ScIn3AlN5 (Imm2, orthorhombic) by SevenNet-l3i5 (machine-learned potential) -> formation enthalpy -0.5 eV atom⁻¹
Mg2Hg2S3Se (C2/m) by LDA (remark: doubtful: it includes the strain energy of another functional's geometry) -> formation enthalpy -1.0 eV atom⁻¹